DFT results

## V8Ir (space group I4/mmm), (110) surface, 6.3 Å film
r²SCAN results
surface energy γ: 3.13 J/m²

## titanium indium nitride Ti2In2N (space group R-3m, no. 166), (10-11)-oriented surface, 10.8 Å thin film
PET-OMAD-S (machine-learned potential) results
surface energy γ: 1.71 J/m²

## MgSn2 (space group C2/m), (110) surface, 6.1 Å film
MACE-MPA-0 (machine-learned potential) results
surface energy γ: 0.36 J/m²

## Pt-Ni compound Pt3Ni7 (space group Pmm2, no. 25), (110)-oriented surface, 8.4 Å thin film
r²SCAN results
surface energy γ: 1.82 J/m²

## titanium cobalt phosphide TiCoP (space group Pnma, no. 62), (010)-oriented surface, 3.5 Å thin film
PET-OMat-S (machine-learned potential) results
surface energy γ: 2.28 J/m²

## Au-Ag compound Au8Ag3 (space group C2/m, no. 12), (100)-oriented surface, 13.2 Å thin film
HISS results
remark: doubtful: it includes the strain energy of another functional's geometry
surface energy γ: 1.07 J/m²

## Nb-Ir-Rh compound Nb5IrRh4 (space group P4/mmm, no. 123), (101)-oriented surface, 5.6 Å thin film
HISS results
remark: doubtful: it includes the strain energy of another functional's geometry
surface energy γ: 2.71 J/m²

## Nb6Mo5Pt (space group Immm), (001) surface, 20.3 Å film
r²SCAN results
surface energy γ: 3.01 J/m²

## ZrRhAs (space group Pnma), (010) surface, 5.9 Å film
PBEsol results
surface energy γ: 2.19 J/m²

## W-Cr compound WCr (space group P4/nmm, no. 129), (001)-oriented surface, 12.0 Å thin film
r²SCAN results
surface energy γ: 4.14 J/m²

## Ba4SbBr5 (space group C2/m, no. 12), (110)-oriented surface, 19.0 Å thin film
HSE06 results
surface energy γ: 0.31 J/m²

## elemental manganese (space group P63/mmc, no. 194), (0001)-oriented surface, 9.9 Å thin film
PBEsol results
surface energy γ: 3.15 J/m²

## Zr4GaPN2 (space group P-6m2, no. 187), (11-20)-oriented surface, 8.3 Å thin film
PET-OMat-S (machine-learned potential) results
surface energy γ: 1.64 J/m²

## LaRhBN (space group P4/nmm), (001) surface, 22.4 Å film
PBEsol results
surface energy γ: 1.05 J/m²

## hexagonal lanthanum sesquioxide (space group P-3m1, no. 164), (10-11)-oriented surface, 11.8 Å thin film
PBEsol+D3 results
surface energy γ: 1.77 J/m²

## HfTiN (space group C2/m), (001) surface, 14.5 Å film
r²SCAN results
surface energy γ: 1.94 J/m²

## Sr-Ca-Mg compound Sr2Ca2Mg (space group I4/mmm, no. 139), (110)-oriented surface, 8.8 Å thin film
PBEsol results
surface energy γ: 0.49 J/m²

## scandium hafnium nitride ScHf2N3 (space group P-3m1, no. 164), (10-10)-oriented surface, 13.7 Å thin film
PBEsol results
surface energy γ: 3.30 J/m²

## tin bismuth telluride Sn4BiTe5 (space group I4/m, no. 87), (110)-oriented surface, 14.1 Å thin film
r²SCAN results
surface energy γ: 0.24 J/m²

## tantalum ruthenium silicide TaRu5Si4 (space group P4/mmm, no. 123), (101)-oriented surface, 8.6 Å thin film
MACE-MPA-0 (machine-learned potential) results
surface energy γ: 2.56 J/m²

## lanthanum platinum germanide La3Pt2Ge4 (space group C2/m, no. 12), (010)-oriented surface, 6.5 Å thin film
PBEsol results
surface energy γ: 1.28 J/m²

## Ca2Zn2SiGe (space group P-6m2, no. 187), (11-20)-oriented surface, 6.3 Å thin film
r²SCAN results
surface energy γ: 1.25 J/m²

## Ba-Ag-Zn compound BaAg5Zn2 (space group Immm, no. 71), (010)-oriented surface, 11.4 Å thin film
N12 results
remark: doubtful: it includes the strain energy of another functional's geometry
surface energy γ: 0.73 J/m²

## Fr4OCl2 (space group I4/mmm, no. 139), (100)-oriented surface, 5.8 Å thin film
HSE06 results
surface energy γ: 0.05 J/m²

## thallium monochloride (space group Fm-3m, no. 225), (001)-oriented surface, 15.8 Å thin film
LDA results
remark: doubtful: it includes the strain energy of another functional's geometry
surface energy γ: 0.15 J/m²

## Zr-Ru compound Zr5Ru (space group P4/mmm, no. 123), (110)-oriented surface, 4.6 Å thin film
HSE06 results
remark: doubtful: it includes the strain energy of another functional's geometry
surface energy γ: 1.52 J/m²

## Ni8Sn2Sb (space group Immm), (001) surface, 5.5 Å film
PET-OMat-S (machine-learned potential) results
surface energy γ: 1.75 J/m²

## hafnium zirconium titanium nitride HfZr2Ti2N5 (space group I4mm, no. 107), (110)-oriented surface, 4.4 Å thin film
PBEsol results
surface energy γ: 1.57 J/m²

## calcium mercury iodide CaHgI2 (space group R-3m, no. 166), (11-20)-oriented surface, 6.6 Å thin film
LDA results
remark: doubtful: it includes the strain energy of another functional's geometry
surface energy γ: 0.23 J/m²

## gold germanide Au3Ge2 (space group P-1, no. 2), (100)-oriented surface, 19.5 Å thin film
PBEsol results
surface energy γ: 0.70 J/m²

## Pt-Cu compound Pt4Cu (space group I4/m, no. 87), (110)-oriented surface, 8.6 Å thin film
r2SCAN+SOC results
remark: doubtful: it includes the strain energy of another functional's geometry
surface energy γ: 2.31 J/m²

## Ba-Pt-In compound Ba2Pt2In (space group C2/c, no. 15), (100)-oriented surface, 10.1 Å thin film
LDA results
remark: doubtful: it includes the strain energy of another functional's geometry
surface energy γ: 0.99 J/m²